DFT results

At the LDA level, a neutral Mo-on-W antisite in TaWMo (I4mm) (27-atom cell, from the pure elements) (remark: doubtful: it includes the strain energy of another functional's geometry) shows an E_form of -0.04 eV.

According to PBEsol, a neutral silicon-on-nickel antisite defect (Si_Ni) (site 1 of 2) in orthorhombic Ni2Si (Pnma) (24-atom host supercell, Ni-rich regime) has an E_form of 3.32 eV.